Task: estimate the DD-RSH-CAM result for C₄H₆Cl₁₀Si₄ (P1̄).
Answer: calculated band gap Eg 8.63 eV